First-principles data

Within HSEsol, ordered YSc2Al0.5Ga0.5N4 in #1 (remark: doubtful: it includes the strain energy of another functional's geometry) is found to have a mixing energy relative to YSc2AlN4 and YSc2GaN4 in the Cm structure of 0.787 meV atom⁻¹. A sheet of Bi2InSb3Te9 in Cm (1 layer) was studied in r²SCAN+D4 (remark: doubtful), where its E_vac − E_CBM equals 4.59 eV. Within PBE, the (111) surface of L12 AuPd3 in #221 (9.1 Å film) is found to have a work function of 5.28 eV. Within PW91, a nanosheet of ordered Hf0.75Zr0.25S0.25Se1.75 in #8 (1 layer) is found to have a calculated smallest direct gap of 0.416 eV. The (100) surface of Pt2InAs in #31 (7.4 Å film) was studied in r²SCAN+rVV10 (remark: doubtful: it includes the strain energy of another functional's geometry), where its specific surface energy equals 1.33 J/m^2. Within MACE-MPA-0 (machine-learned potential), LaPt2GeSi in #129 is found to have a ΔHf of -1.05 eV per atom. Within LDA, CdSb2TiS6 in #146 is found to have a calculated widest DOS gap near the Fermi level EF of 0.782 eV and a calculated occupied-unoccupied gap of 0.782 eV. Within PBEsol, a Bi-for-Ge substitution (Bi(Ge)) in PbSiGe2 in #115 (1 in 16) is found to have a D(E) averaged from about 0.4 eV below to about 0.4 eV above EF of 0.180 states/eV per atom. The (010) surface of NbVO5 in #8 (9.2 Å film) was studied in HSE06, where its calculated VBM–CBM gap equals 3.21 eV. In experiments on bulk ZnTe (sphalerite, F-43m), the band gap is 2.25 eV (at Γ). The (10-10) surface of ZnTe in #186 (7.4 Å film) was studied in HSE06@PBE, where its calculated smallest direct gap equals 2.293 eV. Experiment gives bulk InSb (sphalerite, F-43m) a band gap of 0.17 eV (300 K, direct). The (11-20) surface of wurtzite InSb in P63mc (9.1 Å film) was studied in LDA, where its calculated smallest direct gap equals 1.075 eV. The (0001) surface of omega-phase Zr (5.2 Å film) was studied in AM05, where its D(E) averaged from about 0.2 eV below to about 0.2 eV above EF equals 1.665 states/eV per atom. The (11-20) surface of CuPt-ordered Ga0.5Al0.5As in #160 (16.1 Å film) was studied in PBE, where its calculated VBM–CBM gap equals 0.92 eV. Within rev-vdW-DF2, Pb substituting for Bi (next to 6 Se) in laitakarite (Bi4Se3) in R-3m (25% Pb) (remark: doubtful) is found to have an atomic volume change ΔΩ/Ω0 of -1.603 %. Within LDA, a nanosheet of BiTeI in #156 (3 layers) (remark: doubtful) is found to have an E_vac − E_CBM of 5.13 eV. Within rev-vdW-DF2, L12 LaPb3 in #221 is found to have a Voigt-Reuss-Hill Poisson ratio ν_VRH of 0.325, a longitudinal wave speed cL in a polycrystal of 2.656 km/s, a transverse wave speed cT in a polycrystalline solid of 1.352 km/s and an elastic-constant Debye temperature TD of 143.0 K.